1. TiN(111), with a full layer of O in the places of the next N, and H on one O in three versus amorphous SiO2 with 4.1 OH per nm², initial uptake of HfCl4 after the inhibitor (dimethylamino)trimethylsilane (100 Pa; a layer with a one-molecule gap in each cell wherever it stays), precursor at 10 Pa: transition-state theory on rev-vdW-DF2//r2SCAN+rVV10 (no better than guessing on published processes) (remark: this method missed its lab check on sticking probabilities; first steps on ideal surfaces, not a film's selectivity; one patch of a glass that a learned potential made; the slab has a lower form; this approach missed its lab check on selectivity; uptake on SiO2 may be too high; uptake on oxidised TiN is rough) log10 of the uptake rate ratio, surface-oxidized TiN versus SiO2, 150 °C 3.1, log10 of the uptake rate ratio, surface-oxidized TiN versus SiO2, 250 °C 3.4